First-principles data

rhombohedral SnIn4Se8 [R3m, no. 160], uniaxially strained by +3% along [1-100]
functional: PET-OMAD-S (machine-learned potential)
energy relative to the unstrained cell: 2.305 meV/atom
uniaxial stress, positive in tension: 0.960 GPa

orthorhombic IrCoLa [Imma, no. 74], under 20 GPa
functional: hybrid DFT (HSE06)
remark: without LO-TO splitting
highest zone-center phonon: 290 cm⁻¹

triclinic Zn3P2O8 [P-1, no. 2]
functional: MACE-MPA-0 (machine-learned potential)
shear modulus (Hill average): 36.42 GPa
Young's modulus (Hill average): 93.39 GPa
Poisson's ratio (Hill average): 0.282
longitudinal speed of sound in a polycrystal: 5.355 km/s
transverse speed of sound in a polycrystal: 2.950 km/s
elastic Debye temperature: 430.2 K

orthorhombic Co2O [Pnnm, no. 58]
functional: DFT-PBEsol
longitudinal speed of sound in a polycrystal: 5.727 km/s
transverse speed of sound in a polycrystal: 2.379 km/s
elastic Debye temperature: 374.9 K